ZnAg5Pd6 (P4/mmm), spin-orbit: if heavy
functional: r2SCAN
resistivity at 300 K of a square wire 8 nm wide in r2SCAN, with any correction for spin-orbit coupling: 13.9 μΩ cm

NbVTc2 (Fm-3m), spin-orbit: if heavy
functional: r2SCAN
resistivity at 300 K of a square wire 8 nm wide in r2SCAN, with any correction for spin-orbit coupling: 31.2 μΩ cm

InTiZrC (P6_3mc), spin-orbit: if heavy
functional: r2SCAN
resistivity at 300 K of a square wire 8 nm wide in r2SCAN, with any correction for spin-orbit coupling: 20.2 μΩ cm

Ag2CaSi2 (Pmma)
functional: r2SCAN
resistivity at 300 K of a square wire 8 nm wide in r2SCAN, with any correction for spin-orbit coupling: 25.8 μΩ cm
Drude lifetime of the electrons at 300 K in r2SCAN, with any correction for spin-orbit coupling: 11.1 fs
phonon-limited resistivity at 77 K by Ziman's formula in r2SCAN, with any correction for spin-orbit coupling: 2.92 μΩ cm
plasma energy in r2SCAN, with any correction for spin-orbit coupling: 4.69 eV
rise of the phonon-limited resistivity with temperature at 300 K in r2SCAN, with any correction for spin-orbit coupling: 0.375 % per K
ratio of the highest to the lowest resistivity by direction in r2SCAN, with any correction for spin-orbit coupling: 1.65

Sc2NSe (P6_3/mmc), spin-orbit: if heavy
functional: r2SCAN
resistivity at 300 K of a square wire 8 nm wide in r2SCAN, with any correction for spin-orbit coupling: 35.3 μΩ cm

Ti3GaO (Cmcm)
functional: r2SCAN
resistivity at 300 K of a square wire 8 nm wide in r2SCAN, with any correction for spin-orbit coupling: 31.9 μΩ cm
Drude lifetime of the electrons at 300 K in r2SCAN, with any correction for spin-orbit coupling: 8.4 fs
phonon-limited resistivity at 77 K by Ziman's formula: 5.90 μΩ cm
plasma energy in r2SCAN, with any correction for spin-orbit coupling: 3.26 eV
rise of the phonon-limited resistivity with temperature at 300 K in r2SCAN, with any correction for spin-orbit coupling: 0.396 % per K
ratio of the highest to the lowest resistivity by direction in r2SCAN, with any correction for spin-orbit coupling: 5.35

La2BaSi2S2 (R-3m), spin-orbit: if heavy
functional: r2SCAN
resistivity at 300 K of a square wire 8 nm wide in r2SCAN, with any correction for spin-orbit coupling: 40.6 μΩ cm

Zr3Sc4Mg2N9 (Immm), spin-orbit: if heavy
functional: r2SCAN
resistivity at 300 K of a square wire 8 nm wide in r2SCAN, with any correction for spin-orbit coupling: 34.7 μΩ cm

Ti2ScB2N2 (P6_3/mmc), spin-orbit: if heavy
functional: r2SCAN
resistivity at 300 K of a square wire 8 nm wide in r2SCAN, with any correction for spin-orbit coupling: 46.8 μΩ cm

Sc2TcCu (P4/mmm)
functional: r2SCAN
resistivity at 300 K of a square wire 8 nm wide in r2SCAN, with any correction for spin-orbit coupling: 16.3 μΩ cm
Drude lifetime of the electrons at 300 K: 12.1 fs
phonon-limited resistivity at 77 K by Ziman's formula in r2SCAN, with any correction for spin-orbit coupling: 2.79 μΩ cm
plasma energy in r2SCAN: 4.79 eV
rise of the phonon-limited resistivity with temperature at 300 K in r2SCAN, with any correction for spin-orbit coupling: 0.362 % per K
ratio of the highest to the lowest resistivity by direction in r2SCAN, with any correction for spin-orbit coupling: 2.43

Al2NiZr (Cmcm), spin-orbit: if heavy
functional: r2SCAN
resistivity at 300 K of a square wire 8 nm wide in r2SCAN, with any correction for spin-orbit coupling: 42.2 μΩ cm

Cu2NaO3 (Pmmn), spin-orbit: if heavy
functional: r2SCAN
resistivity at 300 K of a square wire 8 nm wide in r2SCAN, with any correction for spin-orbit coupling: 9.6 μΩ cm

Y2N (R-3m)
functional: r2SCAN
resistivity at 300 K of a square wire 8 nm wide in r2SCAN, with any correction for spin-orbit coupling: 47.2 μΩ cm
Drude lifetime of the electrons at 300 K in r2SCAN, with any correction for spin-orbit coupling: 9.1 fs
phonon-limited resistivity at 77 K by Ziman's formula in r2SCAN, with any correction for spin-orbit coupling: 5.23 μΩ cm
plasma energy in r2SCAN, with any correction for spin-orbit coupling: 3.43 eV
rise of the phonon-limited resistivity with temperature at 300 K in r2SCAN, with any correction for spin-orbit coupling: 0.393 % per K
ratio of the highest to the lowest resistivity by direction: 3.51

MoAs (P-6m2), spin-orbit: if heavy
functional: r2SCAN
resistivity at 300 K of a square wire 8 nm wide in r2SCAN, with any correction for spin-orbit coupling: 21.7 μΩ cm

TiSc2N3 (I4/mmm)
functional: r2SCAN
resistivity at 300 K of a square wire 8 nm wide in r2SCAN, with any correction for spin-orbit coupling: 25.5 μΩ cm
Drude lifetime of the electrons at 300 K in r2SCAN, with any correction for spin-orbit coupling: 10.6 fs
phonon-limited resistivity at 77 K by Ziman's formula in r2SCAN, with any correction for spin-orbit coupling: 1.50 μΩ cm
plasma energy in r2SCAN, with any correction for spin-orbit coupling: 5.00 eV
rise of the phonon-limited resistivity with temperature at 300 K in r2SCAN, with any correction for spin-orbit coupling: 0.447 % per K
ratio of the highest to the lowest resistivity by direction: 1.44

Ru3Ti2Sc (Cmmm)
functional: r2SCAN
resistivity at 300 K of a square wire 8 nm wide in r2SCAN, with any correction for spin-orbit coupling: 16.3 μΩ cm
Drude lifetime of the electrons at 300 K in r2SCAN, with any correction for spin-orbit coupling: 40.9 fs
phonon-limited resistivity at 77 K by Ziman's formula in r2SCAN, with any correction for spin-orbit coupling: 0.53 μΩ cm
plasma energy in r2SCAN, with any correction for spin-orbit coupling: 5.29 eV
rise of the phonon-limited resistivity with temperature at 300 K in r2SCAN, with any correction for spin-orbit coupling: 0.380 % per K
ratio of the highest to the lowest resistivity by direction in r2SCAN, with any correction for spin-orbit coupling: 1.32

Al3Ni4Ge (Im-3m), spin-orbit: if heavy
functional: r2SCAN
resistivity at 300 K of a square wire 8 nm wide in r2SCAN, with any correction for spin-orbit coupling: 21.9 μΩ cm

Mg3Sc9O2 (P-3m1)
functional: r2SCAN
resistivity at 300 K of a square wire 8 nm wide in r2SCAN, with any correction for spin-orbit coupling: 94.1 μΩ cm
Drude lifetime of the electrons at 300 K in r2SCAN, with any correction for spin-orbit coupling: 12.2 fs
phonon-limited resistivity at 77 K by Ziman's formula: 8.75 μΩ cm
plasma energy in r2SCAN, with any correction for spin-orbit coupling: 2.21 eV
rise of the phonon-limited resistivity with temperature at 300 K in r2SCAN, with any correction for spin-orbit coupling: 0.392 % per K
ratio of the highest to the lowest resistivity by direction in r2SCAN, with any correction for spin-orbit coupling: 1.61

NiTi2Si2 (C2/m)
functional: r2SCAN
resistivity at 300 K of a square wire 8 nm wide in r2SCAN, with any correction for spin-orbit coupling: 98.9 μΩ cm
Drude lifetime of the electrons at 300 K in r2SCAN, with any correction for spin-orbit coupling: 9.5 fs
phonon-limited resistivity at 77 K by Ziman's formula in r2SCAN, with any correction for spin-orbit coupling: 11.18 μΩ cm
plasma energy in r2SCAN, with any correction for spin-orbit coupling: 2.39 eV
rise of the phonon-limited resistivity with temperature at 300 K: 0.386 % per K
ratio of the highest to the lowest resistivity by direction in r2SCAN, with any correction for spin-orbit coupling: 1.60

Mo2Nb (I4/mmm), spin-orbit: if heavy
functional: r2SCAN
resistivity at 300 K of a square wire 8 nm wide in r2SCAN, with any correction for spin-orbit coupling: 15.8 μΩ cm

Nb2BAs (P6_3/mmc), spin-orbit: if heavy
functional: r2SCAN
resistivity at 300 K of a square wire 8 nm wide in r2SCAN, with any correction for spin-orbit coupling: 35.5 μΩ cm

V2MgB6 (P6/mmm), spin-orbit: if heavy
functional: r2SCAN
resistivity at 300 K of a square wire 8 nm wide in r2SCAN, with any correction for spin-orbit coupling: 25.2 μΩ cm

PdLa5Se4 (I4/mmm)
functional: r2SCAN
resistivity at 300 K of a square wire 8 nm wide in r2SCAN, with any correction for spin-orbit coupling: 63.6 μΩ cm
Drude lifetime of the electrons at 300 K in r2SCAN, with any correction for spin-orbit coupling: 8.5 fs
phonon-limited resistivity at 77 K by Ziman's formula in r2SCAN, with any correction for spin-orbit coupling: 13.12 μΩ cm
plasma energy in r2SCAN, with any correction for spin-orbit coupling: 3.05 eV
rise of the phonon-limited resistivity with temperature at 300 K in r2SCAN, with any correction for spin-orbit coupling: 0.343 % per K
ratio of the highest to the lowest resistivity by direction: 4.22

AlZnSc2 (Fm-3m), spin-orbit: if heavy
functional: r2SCAN
resistivity at 300 K of a square wire 8 nm wide in r2SCAN, with any correction for spin-orbit coupling: 43.4 μΩ cm